First-principles data

When Na2SnCl4F2 (space group #12) is calculated with r2SCAN (remark: doubtful: the cell and its end members may not have kept one structure), the Na2SnF6–Na2SnCl6 mixing energy (P-31m endmembers as reference) is 15.18 meV per atom.